DFT results

P_i in InP (charge +1, atom: P with 2 P at 2.22 Å and 1 In at 2.46 Å, part of the defect) was studied in PBEsol ΔSCF on r2SCAN geometries (remark: such values missed their lab check, which had only other elements; one k-point can split like atoms by about 0.3 eV), where its P 2p binding energy shift with respect to the pristine bulk equals 0.80 eV. A P_Si-C_Si pair in beta-Si3N4 (charge +1, atom: P with 4 N at 1.55 to 1.69 Å, part of the defect) was studied in PBEsol ΔSCF on r2SCAN geometries (remark: such values missed their lab check, which had only other elements), where its P 2p XPS chemical shift vs. P on the Si site (q = +1) equals -1.00 eV.